{"formula": "BiPd", "sg": "No. 194", "xc": "DFT (r2SCAN)", "magnetization M [μ_B/atom]": 0.00}
{"formula": "SnHgK₂Te₄", "sg": "No. 121", "xc": "r²SCAN+rVV10", "magnetization M [μ_B/atom]": 0.00}
{"formula": "CuNiS2", "sg": "Cmc21", "xc": "r²SCAN+rVV10", "magnetization M [μ_B/atom]": 0.00}
{"formula": "Mn₁₅Sr₈LiSb₁₆", "sg": "No. 8", "xc": "r²SCAN+rVV10", "magnetization M [μ_B/atom]": 0.12}
{"formula": "Mo₂Ti", "sg": "No. 139", "xc": "DFT (r2SCAN)", "magnetization M [μ_B/atom]": 0.00}
{"formula": "SnPdTi₆", "sg": "No. 200", "xc": "DFT (r2SCAN)", "remark": "the magnetic order is undecided", "magnetization M [μ_B/atom]": 0.06}
{"formula": "CaBN", "sg": "No. 63", "xc": "DFT (r2SCAN)", "magnetization M [μ_B/atom]": 0.00}
{"formula": "DyCoGa", "sg": "Pnma", "xc": "DFT (r2SCAN)", "remark": "4f moments left out", "magnetization M [μ_B/atom]": 0.00}
{"formula": "Bi₃Sc₄Se", "sg": "No. 65", "xc": "r²SCAN+rVV10", "magnetization M [μ_B/atom]": 0.00}
{"formula": "LaFeB", "sg": "P4/nmm", "xc": "r²SCAN+rVV10", "magnetization M [μ_B/atom]": 0.00}
{"formula": "Mo₃Na₂Te₃O₁₆", "sg": "No. 5", "xc": "r²SCAN+rVV10", "magnetization M [μ_B/atom]": 0.00}
{"formula": "CuY₃SiS₇", "sg": "No. 173", "xc": "r²SCANh", "magnetization M [μ_B/atom]": 0.00}